Simulation summary

C2H5 adsorbed on Ru(0001) precovered with 2.9 CH2CHCH2 per nm², 1.02 nm² cell
functional: rev-vdW-DF2
shortest adsorbate-to-substrate C–Ru bond distance: 2.17 angstrom
shortest adsorbate-to-substrate H–Ru bond distance: 1.97 angstrom
length of the longest C-H bond within the adsorbed species: 1.16 angstrom
C-C bond length of the adsorbed species: 1.53 angstrom

Al/Ru-terminated RuAl(110) with adsorbed CHNC
functional: rev-vdW-DF2
shortest adsorbate-to-substrate C–Ru bond distance: 1.84 angstrom
shortest adsorbate-to-substrate C–Al bond distance: 2.52 angstrom
length of the longest C-N bond within the adsorbed species: 1.36 angstrom
carbon–hydrogen bond length in the adsorbate: 1.11 angstrom